Computed values

Crystal & System & Theory & Remark & Result \\
\hline
SnSSe/ZrS$_{2}$ heterobilayer (SnSSe on top, ordered Se-Sn-S from the bottom) under interlayer sliding from AbC AcB to AbC BaC stacking & stacking sequence read from the bottom up, capital letters denote anions, lattice-matched by strain & DFT-LDA & not checked against measurements; the LDA lacks long-range dispersion & interlayer binding energy per area in AbC AcB stacking 12.59 meV Å⁻² \\
one layer of AlS, isostructural with monolayer GaSe, placed on one polar layer of α-In$_{2}$Se$_{3}$ & 2×2 on √3×√3 cells, rotated by 30°, the polar layer strained to fit, the polar layer's dipole away from GaSe-type AlS, which lies on its sixfold side & rev-vdW-DF2 & not checked against measurements; sensitive to the choice of valence shells & interlayer E$_{bind}$ 13.40 meV Å⁻²; interlayer separation measured between the facing planes of atoms 3.360 Å \\
bilayer of α-In2Se3-type Ga2Te3 (fourfold side down) sliding from AbBcA BcCaB to AbBcA CaAbC stacking & stacking written from the bottom layer up, anion sites capitalized & optB86b-vdW & not checked against measurements; rough, as the gap is nearly or fully closed; a layer's own planes slip at some shifts, so it may keep its form only by symmetry; sensitive to the choice of valence shells & interlayer binding energy (in AbBcA BcCaB stacking) 22.11 meV/Å² \\
5-layer stack of BN in Ab Bc Ab Ca Ab stacking & stacking written from the bottom layer up, anion sites capitalized & optB86b-vdW & not checked against measurements; this method probably binds layers somewhat too strongly & interlayer binding energy E$_{b}$ per interface 25.54 meV Å⁻² \\
a parallel bilayer of MgBr2 on GaSe sliding from AbbA BcA to AbbA CaB stacking & sites lettered from the bottom, anions in capitals, strained to a common lattice & rev-vdW-DF2 & not checked against measurements; sensitive to the choice of valence shells & interlayer binding energy (in AbbA BcA stacking) 13.72 meV/Å²; barrier to slide out of AbbA BcA stacking 11.86 meV per unit cell; sliding barrier per area (out of AbbA BcA stacking) 0.949 meV/Å²; barrier for layer sliding away from the AbbA CaB registry 11.40 meV per unit cell; peak interlayer shear stress (out of AbbA BcA stacking) 213 MPa \\
ZrS$_{2}$ monolayer supported on a polar α-In$_{2}$Se$_{3}$-like In$_{2}$Te$_{3}$ monolayer & commensurate 2×2/√3×√3 heterobilayer, twist angle 30°, strain applied to the polar layer, whose dipole points at ZrS$_{2}$ on its 4-fold coordinated face & optB86b-vdW & not checked against measurements; rough, as the gap is nearly or fully closed; sensitive to the choice of valence shells & interlayer E$_{bind}$ 18.99 meV Å⁻²; interlayer separation measured between the facing planes of atoms 3.290 Å \\
PtSe$_{2}$ monolayer supported on a polar α-In$_{2}$Se$_{3}$-like Al$_{2}$Se$_{3}$ monolayer & 1×1-on-1×1 heterostructure, misfit strain in the polar layer, its tetrahedral side in contact, its dipole directed toward PtSe$_{2}$ & optB86b-vdW & not checked against measurements; sensitive to the choice of valence shells & interlayer E$_{bind}$ 20.60 meV Å⁻²; interlayer separation measured between the facing planes of atoms 3.150 Å \\